Simulation summary

HSE06 gives SrMg$_{3}$SnN$_{4}$ (space group Cm, No. 8) ((001)-plane biaxial strain: +2.25%, cell clamped out of plane) an average nearest-neighbor distance of 2.143 Å, a min. Sr–1NN distance of 2.739 Å and a maximum distance from Sr to its first-shell neighbors of 2.739 Å.

PBEsol predicts that LaBiAl$_{2}$O$_{6}$ (space group Imm2, No. 44) (+3% [100] uniaxial strain) has a volume per atom of 11.0 Å³/atom.

rVV10 gives HfZrTi$_{2}$S$_{8}$ (space group P3m1, No. 156) (-3% [11-20] uniaxial strain) (remark: doubtful: the cells may differ in a second way, such as a distortion that only some of them made, so their differences needn't come from the stated change) a calculated energy band gap of 0.19 eV.

HSE06 gives GaAl$_{4}$N$_{2}$Sb$_{3}$ (space group I-4m2, No. 119) a formation energy from the elements of -0.17 eV atom⁻¹.

PET-OMat-S (machine-learned potential) predicts that MgY$_{2}$Ag (space group Fm-3m, No. 225) has an incompressibility of 50 GPa.

PBEsol gives LaYGaZn (space group F-43m) a density of states within about 0.2 eV of the Fermi energy of 0.899 states/eV per atom, a mean carrier speed at the Fermi energy of 2.624 10⁵ m/s, a Hill shear modulus of 33.44 GPa, an aggregate Young's modulus Y (VRH) of 84.98 GPa, a C$_{11}$ of 89.72 GPa and a C$_{12}$ of 47.83 GPa.

r²SCAN gives NaAlPH (space group P63mc) a formation energy from the elements of -0.59 eV atom⁻¹.

PBEsol predicts that Mg$_{2}$HgGe (space group Fm-3m, No. 225) has a formation energy from the elements of -0.21 eV atom⁻¹.

N12 predicts that InSeO3F (space group P21/m) has an average ε$_{∞}$ of 3.145 and an orientationally averaged refractive index in the long-wavelength limit of 1.773.

PBEsol on HSE06 bands+SOC predicts that Sc$_{2}$O$_{2}$S (space group P-3m1, No. 164) (-1.5% isotropic strain within the (0001) plane) has a μ$_{n}$ (directional avg., T = 300 K) of 66.08 cm² V⁻¹ s⁻¹, an average in-plane electron mobility at 300 K (strain plane) of 73.51 cm² V⁻¹ s⁻¹, an electron mobility perpendicular to the strained plane at 300 K of 51.20 cm² V⁻¹ s⁻¹, a μ$_{p}$ at 300 K (isotropic average) of 29.20 cm² V⁻¹ s⁻¹, a 300 K average hole mobility in the plane of the applied strain of 42.77 cm² V⁻¹ s⁻¹ and a μ$_{p}$ normal to the strained plane at 300 K of 2.054 cm² V⁻¹ s⁻¹.

PBEsol gives Ni$_{2}$In$_{2}$SnSb (space group P-4m2, No. 115) (keeping the Au$_{2}$In$_{2}$SnSb lattice) an average nearest-neighbor distance of 2.844 Å and an avg. NN distance at the Ni site (8 neighbors) of 2.878 Å.

PBEsol predicts that GaBAs$_{2}$ (space group P-4m2, No. 115) (pressure: 6 GPa) has a calculated E$_{g}$ (direct) of 0.484 eV.

HSE06 gives BaMn$_{2}$P$_{2}$ (space group P-3m1, No. 164) (remark: doubtful: it relaxed to a cell whose proportions differ from the given one's by over 8%) a magnetic moment per atom of 2.00 μB per atom.

GAM predicts that TiTa$_{4}$Mo (space group C2/m, No. 12) has a density of states within about 0.2 eV of the Fermi energy of 1.259 states/eV per atom.

DD-r²SCANH gives Ti$_{2}$PtNiGe$_{2}$ (space group R3m, No. 160) (-1% [0001] uniaxial strain) a calculated E$_{g}$ (direct) of 1.592 eV.

As measured, unstrained VSi2 (CrSi2 type, P6222) has a density of 4.71 g/cm³ (X-ray density). As measured, unstrained VSi2 (hexagonal, CrSi2 type, P6222) has a = 4.562, c = 6.359 Å. r²SCAN gives C40 VSi$_{2}$ (space group P6$_{2}$22, No. 180) (-1% isotropic strain within the (11-20) plane) a unit-cell parameter c of 6.258 Å, a calculated density of 4.826 g/cm3, an average nearest-neighbor distance of 2.451 Å, a min. Si–1NN distance of 2.441 Å, a maximum distance from Si to its first-shell neighbors of 2.651 Å and a perpendicular strain ε$_{⊥}$ along the (11-20) normal of 0.335 %.

HSE06 gives W$_{8}$AlB$_{3}$ (space group P422, No. 89) (remark: doubtful: the cell and its end members may not have kept one structure) an excess enthalpy over a mechanical mixture of I4/mcm W$_{2}$B and I4/mcm W$_{2}$Al of 46.17 meV per atom.

LDA predicts that YIrGa$_{5}$ (space group P4/mmm, No. 123) has a formation energy from the elements of -0.61 eV atom⁻¹.

HISS gives Mg$_{2}$PtSn (space group P6$_{3}$/mmc, No. 194) a volume per atom of 19.3 Å³/atom.

HSE06 gives MgCd$_{2}$Be$_{2}$Te$_{5}$ (space group I-4m2, No. 119) a calculated energy band gap of 2.46 eV.

PET-OMat-S (machine-learned potential) gives TiPdCuIn (space group F-43m, No. 216) a volume per atom of 16.1 Å³/atom.

r²SCAN predicts that Ba2ScRuO6 (space group Fm-3m) (remark: not the ground state; without LO-TO splitting) has a highest Γ-point phonon frequency of 758 cm-1.

DD-RSH-CAM predicts that AlGaN2 (space group P3m1) (1 + 1 superlattice) has a calculated energy band gap of 4.95 eV.

HSE06 gives Au5InP (space group P4/mmm) a density of states within about 0.2 eV of the Fermi energy of 0.256 states/eV per atom.